DFT results

- K2NiBr2Cl2 (I4/mmm): r2SCAN+rVV10 formation energy from the elements -1.62 eV per atom